First-principles data

PET-OMAD-S (machine-learned potential) predicts that a neutral Hf-on-Mg antisite (site 1 of 3) in intermetallic Mg5HfAu6 [#2] (pure-element reservoirs, 24-atom supercell) has a formation energy E_f of 0.33 eV.

r2SCAN+SOC gives Cu substituting for Pd in B19 TiPd [Pmma] (1 in 16) a DOS within ~0.4 eV of EF of 1.064 states/eV per atom.

DFT-r2SCAN predicts that a neutral native Sr interstitial in SrCu2GeS4 [#154] (24-atom supercell) has a maximum displacement of a host atom from its unrelaxed position of 2.111 angstrom.

DFT-r2SCAN predicts that Zn2GeSiAs4 [I-4] has a bulk elastic modulus of 74 GPa.